Computed values

Formula; Space group; System; Method; Remark; Result
Ni2Se3; P-31c, No. 163; -; Meep, on r2SCAN; -; "wire-grid polarizer extinction ratio at 365 nm 18.5 dB; wire-grid polarizer transmittance at 365 nm 63 %"
Ru2ScTa; Fm-3m, No. 225; gap: HSE06, wavelength: 365, period: 100, width: 30, height: 150; Meep, on PBEsol; -; "wire-grid polarizer extinction ratio at 365 nm 44.8 dB; wire-grid polarizer transmittance at 365 nm 62 %"
Gd2Se4Sr; I-42d, No. 122; -; Meep, on r2SCAN with the gap of HSE06; -; "wire-grid polarizer extinction ratio at 365 nm 8.5 dB; wire-grid polarizer transmittance at 365 nm 83 %"
BiLa4Te7; P-4m2, No. 115; -; Meep, on r2SCAN+rVV10; -; "wire-grid polarizer extinction ratio at 365 nm 27.7 dB; wire-grid polarizer transmittance at 365 nm 66 %"
Ge2La3Ni2; Immm, No. 71; -; Meep, on r2SCAN; -; "wire-grid polarizer extinction ratio at 365 nm 23.5 dB; wire-grid polarizer transmittance at 365 nm 65 %"
O12P6V; R-3, No. 148; -; Meep, on r2SCAN; -; "wire-grid polarizer extinction ratio at 365 nm 8.6 dB; wire-grid polarizer transmittance at 365 nm 77 %"
O4VZn2; Imma, No. 74; -; Meep, on r2SCAN with the gap of HSE06; -; "wire-grid polarizer extinction ratio at 365 nm 1.3 dB; wire-grid polarizer transmittance at 365 nm 93 %"
BaPdPtSb2; P4/nmm, No. 129; gap: HSE06, wavelength: 365, period: 100, width: 30, height: 150; an index that was given by hand; with an index that was given by hand; "wire-grid polarizer extinction ratio at 365 nm 24.1 dB; wire-grid polarizer transmittance at 365 nm 65 %; film refractive index at 365 nm 2.02; film k at 365 nm 2.47"
Al2C2Hf3Ta; P3m1, No. 156; -; Meep, on r2SCAN; -; "wire-grid polarizer extinction ratio at 365 nm 30.9 dB; wire-grid polarizer transmittance at 365 nm 65 %"
MnTa3Se8; Imm2; -; Meep, on r2SCAN+rVV10; -; "wire-grid polarizer extinction ratio at 365 nm 22.4 dB; wire-grid polarizer transmittance at 365 nm 68 %"
GaSb2Sm; C2221, No. 20; -; Meep, on r2SCAN; -; "wire-grid polarizer extinction ratio at 365 nm 36.9 dB; wire-grid polarizer transmittance at 365 nm 65 %"
InPdSn2; P4/mmm, No. 123; -; Meep, on r2SCAN+rVV10; -; "wire-grid polarizer extinction ratio at 365 nm 28.8 dB; wire-grid polarizer transmittance at 365 nm 74 %"